DFT results

DFT-PBEsol gives the (110) surface of Ta3Nb4Mn (P4/mmm) (11.3 Å film) an electron work function of 4.59 eV. DFT-PBEsol gives a neutral vacant sulfur site (Va<sub>S</sub>) (next to 1 Ni and 2 Ta) in a sheet of NiTa<sub>2</sub>S<sub>6</sub> (27-atom supercell) an electron work function of 5.58 eV. DFT-r2SCAN predicts that the (010) face of Co<sub>5</sub>PdNi<sub>6</sub> (Cmmm) (film thickness 5.2 Å) has an electron work function of 4.67 eV. r²SCAN+SOC predicts that the (110) face of Pd<sub>4</sub>CuAl<sub>3</sub> (P4/mmm) (film thickness 10.7 Å) has an electron work function of 4.77 eV. DFT-r2SCAN gives the (10-10) face of Ca<sub>2</sub>Au<sub>3</sub>Zn<sub>6</sub> (P-62m) (film thickness 6.6 Å) an electron work function of 3.66 eV. DFT-r2SCAN predicts that the (10-10) face of Sc<sub>2</sub>Fe<sub>3</sub>Si (P6<sub>3</sub>/mmc) (film thickness 4.2 Å) has an electron work function of 3.30 eV. DFT-HSE06 predicts that the (101) face of Sc<sub>4</sub>ZrNi<sub>5</sub> (P4/mmm) (film thickness 12.2 Å) has an electron work function of 3.73 eV. DFT (LDA) gives substitutional cadmium on the titanium site (Cd<sub>Ti</sub>) in a sheet of TiZrTaSe<sub>6</sub> (substituted fraction x = 1/4) an electron work function of 5.37 eV.